Calculated properties

Task: estimate the HSE06 with spin-orbit coupling where it matters, averaged at 300 K, over all directions result for orthorhombic LiGaSe₂.
Answer: average hole effective mass (HSE06) 0.82 m_0